Simulation summary

Within SOGGA11, orthorhombic intermetallic Co₃Pt₅ (Cmmm) (FM) is found to have a ΔE_f of -0.14 eV atom⁻¹.
Within DFT (r2SCAN), RuAl2 (I4/mmm) (-2% uniaxial strain along [110]) is found to have an average strain perpendicular to the loading direction of 0.478 %.
TiHfSn2S8 (P2/m) (on the lattice of TiVSn2S8) was studied in r2SCAN+D3(BJ), where its mean nearest-neighbour distance equals 2.473 Å and its mean Hf-site bond distance (CN = 6) equals 2.527 Å.
In7Pb5 (Pmm2) was studied in DFT (r2SCAN), where its unit cell dimension a equals 3.341 Å, its cell length b equals 10.47 Å, its unit-cell parameter c equals 9.805 Å, its density ρ equals 8.904 g cm⁻³, its mean nearest-neighbour distance equals 3.337 Å and its shortest In–X distance (X in the first shell) equals 3.327 Å.
triclinic C₈H₈N₁₈O₈ (P-1) ((001) biaxial strain, ε = +1%) was studied in r2SCAN+D4, where its hole effective mass (harmonic mean over directions) equals 5.159 m_e.
cubic intermetallic CoPt₇ (Fm-3m) was studied in DFT (LDA), where its ΔE_f equals -0.01 eV atom⁻¹.
Within DFT (LDA), tetragonal Bi₂RuFeO₆ (bismuth ruthenium iron oxide) (P4/mmm) is found to have a magnetic moment of 0.52 μB/atom.
Within hybrid DFT (HSE06), orthorhombic ordered SnS₀.₂Te₀.₈ (Imm2) is found to have a theoretical direct band gap of 0.374 eV.
orthorhombic TiNiSi₂ (titanium nickel silicide) (Pmn2₁) was studied in DFT-PBEsol, where its ΔE_f equals -0.64 eV atom⁻¹.
trigonal Zn₅HgSe₃Te₃ (P3m1) (at 1 GPa) was studied in DFT (r2SCAN), where its unit cell dimension a equals 4.189 Å, its unit-cell parameter c equals 20.72 Å, its density ρ equals 6.048 g cm⁻³, its mean nearest-neighbour distance equals 2.518 Å, its shortest Hg–X distance (X in the first shell) equals 2.645 Å and its longest Hg bond length in the first coordination shell equals 2.778 Å.
AgS2TaO7 (Cmcm) (+0.8% biaxial strain in the (100) plane) was studied in r2SCAN+D3(BJ) (remark: doubtful), where its electron effective mass equals 2.15 m_e.
Hg2Zn3S2Te3 (R3m) (-1.5% uniaxial strain along [1-100]) was studied in DFT (r2SCAN), where its cell volume per atom equals 27.4 Å³/atom.
Within hybrid DFT (HSE06), rhombohedral Hg₂Zn₅S₅Se₂ (R3m) is found to have a theoretical band gap of 1.71 eV.
Within DFT (r2SCAN), rhombohedral ScCuAl₄Ge₂ (scandium copper aluminum germanide) (R-3m) is found to have a N(E) within ~0.2 eV of E_F of 0.178 states/eV per atom.
trigonal Ti₂Nb₂CN (P3m1) was studied in WC, where its N(E) within ~0.2 eV of E_F equals 0.730 states/eV per atom.
Y2SbTe (P4/mmm) was studied in DFT-PBEsol, where its cell volume per atom equals 28.4 Å³/atom.
LaHAt2 (R3m) was studied in HSE06+D3, where its theoretical band gap equals 3.63 eV.
Within DFT-PBEsol, trigonal intermetallic Lu₃IrCo₂ (P-3m1) is found to have a density ρ of 13.47 g cm⁻³, a mean nearest-neighbour distance of 2.784 Å, a unit cell dimension a of 4.596 Å, a unit-cell parameter c of 11.26 Å and an average distance from the Lu site to the atoms in its nearest-neighbour shell of 2.957 Å.
Within DFT (r2SCAN), orthorhombic Cu₃SeF₈ (C222) (remark: doubtful) is found to have a cell length b of 9.903 Å.
PbZn3S3Te (R3m) was studied in hybrid DFT (HSE06), where its theoretical band gap equals 0.84 eV.
Within SCAN+rVV10, tetragonal Mg₄BiSe₂Cl (I4/mmm) is found to have a cell volume per atom of 22.1 Å³/atom.
Within hybrid DFT (HSE06), tetragonal TiVSi (titanium vanadium silicide) (P4/nmm) is found to have a theoretical band gap of 0.00 eV.
CaK2Se2 (P-3m1) (+1.6% biaxial strain in the (10-10) plane, other dimensions held) was studied in RS-DDH, where its theoretical direct band gap equals 3.440 eV.
rhombohedral K₂MnGeF₆ (R-3) ((0001) biaxial strain, ε = +2%) was studied in PET-OMat-S (machine-learned potential), where its cell volume per atom equals 16.6 Å³/atom.
Within hybrid DFT (HSE06), karelianite (V₂O₃) (remark: doubtful: it includes the strain energy of another functional's geometry) is found to have a ΔE_f of -2.81 eV atom⁻¹. Experimentally, it has a formation enthalpy of -2.6 eV/atom (298 K).
rhombohedral SrAl₂As₂ (strontium aluminum arsenide) (R-3m) was studied in DFT (r2SCAN), where its hole effective mass (harmonic mean over directions) equals 0.175 m_e.
tetragonal ZrTaCoSi₂ (zirconium tantalum cobalt silicide) (I-4m2) was studied in hybrid DFT (HSE06) (remark: doubtful: it includes the strain energy of another functional's geometry), where its ΔE_f equals -0.53 eV atom⁻¹.
C16H4Cl4N4 (P-1) was studied in DD-PBE0, where its theoretical band gap equals 3.02 eV.
Within hybrid DFT (HSE06), BaCa2Zn2CdSn (R3m) is found to have a cell volume per atom of 30.1 Å³/atom.
TcPt3O6 (Cmmm) (-1.5% biaxial strain in the (010) plane) was studied in PET-MAD-S 1.6 (machine-learned potential) (remark: doubtful: it relaxed to a cell whose proportions differ from the given one's by over 8%), where its cell volume per atom equals 11.1 Å³/atom.
Within r2SCAN+D3(BJ), orthorhombic CBr₄ (Fdd2) is found to have a hole effective mass (harmonic mean over directions) of 2.671 m_e.
hexagonal NbMnC (niobium manganese carbide) (P-62m) was studied in rSCAN, where its N(E) within ~0.2 eV of E_F equals 0.551 states/eV per atom.